DFT results

fluorinated (001)-oriented m-HfO$_{2}$ slab with 7.6 bridge-bonded F atoms per nm², F atom (bonded to Hf of the surface) of reacted hexafluorobutadiene (split into C4F5 (on Hf and O) and F (on Hf)), surface coverage 0.95 nm⁻² by HSE06 ΔSCF on r2SCAN+rVV10 geometries (remark: its lab check passed, but had no case like this; one of several forms of this termination; the surface is metastable, as it has a lower form; other products may be lower) => core-level F 1s binding energy (from the vacuum level of the adsorbate-free surface, calibrated to one measured line) 689.73 eV